Simulation summary

HSE06 hybrid DFT run on rhombohedral VNbMoP3 (space group R3) finished: average volume per atom = 14 A^3/atom